Simulation summary

* (10-10)-oriented Tm10In3Sb3 surface (space group P-62m): r2SCAN+rVV10 surface energy 1.32 J/m²
* stannite Cu2ZnSiTe4: HSEsol volume 25.9 Å³ per atom
* ilmenite-type MgGeO3: Boltzmann equation in r2SCAN+rVV10 share of the lattice thermal conductivity that is tunnelling between modes at 300 K by the Boltzmann equation in r2SCAN 1.97 %, ratio of the best direction's lattice thermal conductivity to the worst's at 300 K by the Boltzmann equation in r2SCAN 1.24, lattice thermal conductivity in its worst direction at 300 K by the Boltzmann equation in r2SCAN 15.63 W/(m K), mean width of the phonons, as a share of their frequency, at 300 K by the Boltzmann equation in r2SCAN 1.10 %, mean lattice thermal conductivity in r2SCAN with dispersion forces at 300 K 18.1 W/(m K)
* Fe2Pd5 (space group C2/c): DFT-r2SCAN volume 14.4 Å³ per atom